Simulation summary

Compound & Symmetry & Functional & Result \\
\hline
Cr1 Cu2 Rb2 S4 & P42/mcm, tetragonal & r2SCAN & ∂Eg/∂p -60.8 meV/GPa; calculated dE_g/d ln V 2.12 eV; calculated aV (lowest direct gap) 1.33 eV; fractional change in magnetic moment per fractional change in volume 0.25; bulk modulus (K) 34.9 GPa \\
As1 Ca1 H1 Ni1 O5 & P212121, orthorhombic & r2SCAN+U & ∂Eg/∂p -2.8 meV/GPa; calculated dE_g/d ln V 0.29 eV; calculated aV (lowest direct gap) 0.34 eV; fractional change in magnetic moment per fractional change in volume -0.01; bulk modulus (K) 101 GPa \\
F2 N2 O4 Xe1 & P-1, triclinic & r2SCAN+rVV10 & ∂Eg/∂p -121 meV/GPa; calculated dE_g/d ln V 1.69 eV; calculated aV (lowest direct gap) 0.65 eV; bulk modulus (K) 13.9 GPa \\
Ca4 O9 Ta2 & P21/c, monoclinic & r2SCAN & ∂Eg/∂p 7.9 meV/GPa; calculated dE_g/d ln V -1.12 eV; calculated aV (lowest direct gap) -0.86 eV; bulk modulus (K) 141 GPa \\
Al2 P2 Se6 & R3, rhombohedral & r2SCAN+rVV10 & ∂Eg/∂p -42.6 meV/GPa; calculated dE_g/d ln V 1.07 eV; calculated aV (lowest direct gap) 0.80 eV; bulk modulus (K) 25.0 GPa \\
BiSc2TaO8 & Cmmm & r2SCAN & ∂Eg/∂p 30.9 meV/GPa; calculated dE_g/d ln V -5.62 eV; calculated aV (lowest direct gap) -5.62 eV; bulk modulus (K) 182 GPa \\
Ag2 Ba1 Se1 Si1 Te3 & P1, triclinic & r2SCAN+rVV10 & ∂Eg/∂p -135 meV/GPa; calculated dE_g/d ln V 3.77 eV; calculated aV (lowest direct gap) 3.77 eV; bulk modulus (K) 27.9 GPa \\
Ge2 O7 V2 & C2/c, monoclinic & r2SCAN+U & ∂Eg/∂p 4.4 meV/GPa; calculated dE_g/d ln V -0.37 eV; calculated aV (lowest direct gap) -0.37 eV; fractional change in magnetic moment per fractional change in volume 0.09; bulk modulus (K) 83.9 GPa \\
RbGaH2AsO4F3 & C2/c & r2SCAN & ∂Eg/∂p 60.6 meV/GPa; calculated dE_g/d ln V -1.73 eV; calculated aV (lowest direct gap) -1.83 eV; bulk modulus (K) 28.5 GPa \\
Ba4 Sb2 Se11 Si1 & Cmc21, orthorhombic & r2SCAN+rVV10 & ∂Eg/∂p -47.0 meV/GPa; calculated dE_g/d ln V 1.59 eV; calculated aV (lowest direct gap) 0.98 eV; bulk modulus (K) 33.9 GPa \\
Bi1 Cr2 O8 Y1 & F222, orthorhombic & r2SCAN+U & ∂Eg/∂p -2.6 meV/GPa; calculated dE_g/d ln V 0.32 eV; calculated aV (lowest direct gap) 0.61 eV; fractional change in magnetic moment per fractional change in volume 0.31; bulk modulus (K) 123 GPa \\
YInSe3 & R3m & r2SCAN+rVV10 & ∂Eg/∂p 113 meV/GPa; calculated dE_g/d ln V -3.88 eV; calculated aV (lowest direct gap) -3.88 eV; bulk modulus (K) 34.4 GPa \\